DFT results

Compound, Symmetry, Functional, Bulk modulus [GPa]
Cs2Al4Sb3Te2I, P-4m2, r²SCAN+rVV10, 33
yttrium telluride (Y2Te3), Ia-3, r²SCAN+rVV10, 43
Sr5RuO8, Pbam, GGA-PBEsol, 93
barium strontium vanadium oxide (Ba6Sr4V6O25), P3, r²SCAN, 58